Crystal	Symmetry	Case	Method	E_vac − E_F [eV]
VBC (11-20) surface	#187	6.9 Å thick layer	DFT-PBE	4.92
NiAs-type CrSb (10-10) surface	#194	3.4 Å thick layer	r2SCAN+rVV10	4.92
NbMoS4	C2/m	sheet, 2 layers	DFT-PBE	6.09
Ni2InBi intermetallic	#31	(100)-oriented surface, 4.0 Å thick layer	DFT-r2SCAN	4.12